α-cristobalite SiO2(101) slab with 4.9 Si-bound CH3 per nm² of surface, O atom (in O3; bonded to O, and to C of the surface) of reacted O3 (turned into CH3O3 (with CH3 from the slab, on Si)), coverage 0.61 per nm²; r2SCAN ΔSCF on r2SCAN+rVV10 geometries (remark: its lab check passed, but had no case like this; other products may be lower); initial-state part of the O 1s shift (relative to the substrate's own line): 2.44 eV
amorphous Al2O3 surface with OH at an areal density of 7.2 nm⁻², surface O atom (bonded to 3 Al; accepting an H bond from O; 3.0 Å below the adsorbate-free surface's top heavy atom) beside intact adsorbed BF3, coverage 0.90 per nm²; r2SCAN ΔSCF on r2SCAN+rVV10 geometries (remark: its lab check passed, but had no case like this; one small patch, and a learned potential made the glass; the surface is metastable, as it has a lower form; a bond of the surface opens); core-level O 1s binding energy (from the vacuum level of the adsorbate-free surface, calibrated to one measured line): 536.00 eV; core-level O 1s binding-energy shift (relative to the substrate's own line): -0.03 eV; initial-state part of the O 1s shift (relative to the substrate's own line): -0.19 eV; final-state (screening) part of the O 1s shift (relative to the substrate's own line): 0.16 eV
gas-phase ion-pair formation e⁻ + SbH2(iPr) → SbH2⁻ + iPr⁺ + e⁻; B2GP-PLYP-D3(BJ)//ωB97X-D3(BJ) (remark: not checked against measurements); thermochemical threshold energy at 0 K: 8.18 eV
wurtzite-type Al0.75Sc0.25N with lanthanum substituted on 16.7% of the cation sites, (0001) film at +3% biaxial strain, one quasi-random Al28Sc12La8N48 cell, single domain; PBEsol (remark: not checked against measurements); elastic constant C11: 195 GPa; elastic constant C12: 112 GPa; elastic constant C13: 111 GPa; elastic constant C33: 149 GPa; elastic constant C44: 78 GPa
Ir adatom on Cu(2 ML)/Ir(111), pseudomorphic; transition-state theory on RPBE (remark: not checked against measurements; the adatom is metastable, as it's lower once it enters or rearranges the surface; it's partly embedded in the top layer; the added element's arrangement is assumed; the prefactor is assumed, and may be tenfold off; only a scale, as the barrier is under 3 kT); rate per path of hopping in the easiest direction (400 °C): 1.2e+12 s⁻¹
gas-phase dissociative ionization e⁻ + CuCp(py) → CuCp + pyridine⁺ + 2 e⁻, py: pyridine; ωB97M-V//ωB97X-D3(BJ) (remark: not checked against measurements); thermochemical threshold energy at 0 K: 10.65 eV
electron-induced loss of a singly charged chlorine cation from gas-phase AlCl(OH2) leaving neutral Al(OH2) and 2 free electrons; PBE0-D3(BJ)//ωB97X-D3(BJ) (remark: not checked against measurements; a structure keeps a stray imaginary mode); thermochemical threshold energy at 0 K: 18.04 eV
the gas-phase reaction Ti(NEt2)(OMe)3 → Ti(OMe)3 + NEt2; a collision-limit estimate on ωB97M-V//PBE0-D3(BJ) (remark: not checked against measurements; unsure, as CCSD(T) disagrees); log10 of an upper bound on the high-pressure rate constant in s⁻¹ (200 °C): -8.8; log10 of an upper bound on the high-pressure rate constant in s⁻¹ (300 °C): -3.5; log10 of an upper bound on the high-pressure rate constant in s⁻¹ (400 °C): 0.2
gaseous Hf(NMe2)3(dmp), dmp: 3-dimethylaminopropyl; PBE0-D3(BJ); dipole moment: 3.17 D; HOMO energy: -5.21 eV; calculated HOMO-LUMO gap: 4.87 eV; zero-point energy: 1079.0 kJ/mol; standard entropy at 298 K: 670 J/(mol K); harmonic wavenumber of the strongest infrared band: 2948 cm-1
gaseous Cr(acac)⁻, septet, anion of: (acetylacetonato)chromium; PBE0-D3(BJ)//ωB97X-D3(BJ) (remark: the quintet is spin-contaminated, so the true gap may differ much); electronic energy of the quintet relative to the septet: 0.41 eV
a Si vacancy near the interface of SiO2 on Si(001) under 1.5% biaxial compression, 2.1 Å into the Si from interface 1, at a site bonded to 4 Si; TASK (remark: one site in one model; the same calculation in HSE06 missed its lab check); effective correlation energy U (charge 0): 0.09 eV; effective correlation energy U (charge -1): 0.49 eV
3C-SiC (space group F-43m), Cd at the Si position (Cd_Si), charge -2, no free-carrier scattering, 1e20 defects/cm³; PBEsol (partly with r2SCAN force constants) + T-matrix and Boltzmann transport (remark: the same calculation in r2SCAN missed its lab check on dopants that give free carriers; the defect's scattering is probably a little low; from a small supercell, whose images affect the defect strongly); mean phonon-defect scattering rate (2 THz): 1.4 ns⁻¹; mean phonon-defect scattering rate (3 THz): 27 ns⁻¹; mean phonon-defect scattering rate (4 THz): 690 ns⁻¹; mean phonon-defect scattering rate (6 THz): 59 ns⁻¹; mean phonon-defect scattering rate (8 THz): 82 ns⁻¹; mean phonon-defect scattering rate (12 THz): 99 ns⁻¹
WCl(OH) → W(OH) + Cl (gas phase); CCSD(T)//ωB97X-D3(BJ) (remark: not checked against measurements; a ground state's spin is unsure); bond dissociation energy at 0 K: 4.77 eV
low-density a-InGaZnO4 model with ρ = 5.24 g·cm⁻³, O atom (bonded to 2 Ga and 1 Zn; 3.60 Å from the defect) at interstitial H (charge -1; as H on metal; nearest metals In at 1.7 Å, Ga at 2.7 Å, Zn at 3.0 Å, Zn at 3.3 Å and Ga at 3.5 Å); r²SCAN (remark: such values missed their lab check; a learned potential made the glass; usually not the lowest form at this charge); quadrupole coupling C_Q of ¹⁷O: 6.61 MHz; field-gradient asymmetry η: 0.11
zinc-blende GaAs (space group F-43m), Cl on As's site, charge +2, atom: As with 4 Ga at 2.41 to 2.48 Å, 4.1 Å from the defect; r2SCAN ΔSCF (remark: such values missed their lab check; one k-point can split like atoms by about 0.3 eV); core-level As 3d binding-energy shift (relative to the perfect crystal): 0.54 eV; initial-state part of the As 3d shift (relative to the perfect crystal): 0.54 eV; final-state (screening) part of the As 3d shift (relative to the perfect crystal): 0.00 eV
Sb-doped InGaZnO4 (R3m, 4% of Ga sites, 4.9×10²⁰ cm⁻³), crystal with Ga and Zn in separate layers, periodic array of neutral dopants, at the undoped r2SCAN lattice, no spin-orbit coupling; TASK on r2SCAN geometries (remark: not checked against measurements; the conduction band edge is ill-defined); shift on doping of the lowest level into which the conduction band edge splits: -0.840 eV; spectral weight of the lowest level into which the conduction band edge splits: 36 %; shift on doping of the second-lowest level into which the conduction band edge splits: 0.317 eV; spectral weight of the second-lowest level into which the conduction band edge splits: 64 %